{"compound": "bare Si(100), with buckled dimers (p(2×2))", "system": "gain peak (mostly the antisymmetric C-H stretch of CH3 bonded to N; the lower in wavenumber of 2 such) in the infrared difference spectrum (after less before, reacting groups only, field normal to the surface, 20 cm-1 line width) of the step HfCp(NMe2)3 → Hf(C5H5)(NMe2)2* + NMe2*, 1.2 nm² cell", "method": "r2SCAN+rVV10", "remark": "not checked against measurements; the product may have lower forms", "IR band strength gained per cell, quoted for a single line with the same peak height [km/mol]": 16}
{"compound": "hydroxylated α-cristobalite SiO2(101) (single silanols, 4.9 OH/nm²)", "system": "gain peak (mostly the O-H stretch of hydrogen-bonded OH bonded to Si; the higher in wavenumber of 2 such) in the infrared difference spectrum (after less before, reacting groups only, field normal to the surface, 20 cm-1 line width) of the step O-Hf(C5H5)(NMe2)2* → O-HfH(C5H5)(NMe2)* + MeN=CH2 (earlier: HfCp(NMe2)3 binds at O-H and loses NMe2 as HNMe2), 1.6 nm² supercell", "method": "r2SCAN+rVV10", "remark": "not checked against measurements; the product may have lower forms", "IR band strength gained per cell, quoted for a single line with the same peak height [km/mol]": 220}
{"compound": "bare Ru(0001)", "system": "gain peak (mostly the symmetric C-H stretch of CH2 bonded to C and three Ru) in the infrared difference spectrum (after less before, reacting groups only, field normal to the surface, 20 cm-1 line width) of the step ZnEt2 → ZnEt* + Et*, 1.0 nm² cell", "method": "r2SCAN+rVV10", "remark": "not checked against measurements; the product may have lower forms", "IR band strength gained per cell, quoted for a single line with the same peak height [km/mol]": 2.1}